First-principles data

Crystal, Method, Reaction enthalpy ΔH at T = 298 K [eV]
the reaction MoOCl4(g) + 2 H2(g) → Mo(s) + 1/2 O2(g) + 4 HCl(g), CCSD(T) with measured sublimation enthalpies, 1.65